Calculations on a surface Cu atom (bonded to H and 9 Cu; level with the adsorbate-free surface's top heavy atom; one of 3 alike) beside reacted HBr (split into Br (on Cu) and H (on Cu)) on pristine Cu(111) (coverage 1.14 per nm²) with RPBE ΔSCF on r2SCAN+rVV10 geometries (remark: other products may be lower) yield a Cu 2p3/2 BE (vs. E_F, one-point calibration to experiment) of 932.71 eV and a ΔBE(Cu 2p3/2) vs. the substrate peak of -0.10 eV.